Computed values

* ZnAg2Cl4 in I-42m, No. 121: HISS+SOC volume 29.1 Å³ per atom
* AlZnPdBa in R3m, No. 160: DFT (PBEsol) resistivity times mean free path, ρλ (mean over directions) 12.08 10⁻¹⁶ Ω m², resistivity times mean free path, ρλ (in the basal plane) 9.469 10⁻¹⁶ Ω m², resistivity times mean free path, ρλ (along c) 26.88 10⁻¹⁶ Ω m², Poisson's ratio (Hill average) 0.336, longitudinal speed of sound in a polycrystal 3.713 km/s, transverse speed of sound in a polycrystal 1.845 km/s
* Au2RbK2CsP2 in Pm, No. 6, ε_biax = +2% in the (001) plane: DFT (PBEsol) volume 30.3 Å³ per atom
* Ca4Bi2O in I4/mmm: DFT (PBEsol) energy of formation -1.58 eV per atom
* Sn3Si4Ge2C3 in Cm, No. 8: DFT (PBEsol) longitudinal speed of sound in a polycrystal 6.129 km/s, transverse speed of sound in a polycrystal 3.601 km/s, elastic Debye temperature 450.5 K
* MgRb2I4 in I4/mmm, No. 139: BLYP hole mass (harmonic mean over directions) 1.676 m_e, shear modulus (Hill average) 4.36 GPa, Young's modulus (Hill average) 11.37 GPa, elastic constant C11 15.67 GPa, elastic constant C12 4.24 GPa
* LaLu3S8 in P1: DFT (r2SCAN) static permittivity 11.9
* Al2PtIr in Cmme, No. 67, constrained to the IrCuAl2 lattice: DFT (LDA) calculated band gap 0.00 eV
* Al2TeSSe in Cc, No. 9, constrained to the Ga2TeSSe lattice: DFT (PBEsol) (remark: without LO-TO splitting) top optical phonon 458 cm⁻¹
* AuAgSr2O4 in C2/m, No. 12: DFT (PBEsol) volume 15.3 Å³ per atom
* Al2In3N5 in Imm2: DFT (PBEsol) volume 13.3 Å³ per atom
* CaCs2Cl2I2 in I4/mmm, No. 139, uniaxial strain ∥ [100]: +3%: B3PW91 calculated band gap 5.75 eV
* YScIn2N4 in C2/m: WC calculated smallest direct gap 1.929 eV
* alpha-NiS in P63/mmc: LAK density of states within about 0.2 eV of the Fermi level 0.646 states/eV per atom, mean Fermi velocity 3.354 10⁵ m/s
* PbBa2F6 in Immm, No. 71, ε_biax = +0.8% in the (010) plane: hybrid DFT (HSE06) lowest optical phonon at the zone centre (negative if imaginary) -40.82 cm⁻¹
* La3ScS4 in Cmmm: hybrid DFT (HSE06) calculated band gap 0.00 eV